First-principles data

formula; space group; functional; crystallographic density Dx [g/cm³]; avg. NN distance rNN [angstrom]; lattice constant a [angstrom]; smallest separation between any tungsten atom and another atom [angstrom]; measured
cubic WS₂; No. 205; rev-vdW-DF2; 8.029; 2.421; 5.898; 2.421; WS2 (phase not stated): density = 7.5 g/cm³ (hexagonal)